Crystal & Symmetry & measured & Theory & Shear modulus [GPa] & Young's modulus [GPa] & Poisson ratio & Density [g/cm³] & Hydrostatic bulk modulus [GPa] & Universal anisotropy index \\
\hline
V4Mo3Rh & Pmmm & - & r2SCAN meta-GGA & 90.5 & 241 & 0.33 & 8.76 & 241 & 0.50 \\
B33 HfNi & Cmcm & - & r2SCAN meta-GGA & 34.7 & 97.1 & 0.40 & 12.3 & 162 & 19 \\
C10H11BrN4 & P-1 & - & r2SCAN+rVV10 & 4.6 & 12.3 & 0.34 & 1.69 & 12.0 & 2.9 \\
InAl2CrS6 & C2/c & - & r2SCAN meta-GGA & 39.1 & 101 & 0.29 & 3.40 & 79.2 & 0.34 \\
D03 Ta3W & - & - & r2SCAN meta-GGA & 73.6 & 200 & 0.36 & 17.4 & 230 & 0.00 \\
Zr6MnAl2 & P-62m & - & r2SCAN meta-GGA & 46.2 & 118 & 0.28 & 5.85 & 87.0 & 0.33 \\
MgSO3·6H2O & R3 & density 1.72 g/cm³ (hexagonal, 298 K) & r2SCAN+rVV10 & 11.6 & 31.4 & 0.36 & 1.78 & 31.6 & 1.2 \\
LaPtAl3 & I4mm & - & r2SCAN meta-GGA & 49.2 & 126 & 0.29 & 6.75 & 97.7 & 0.10 \\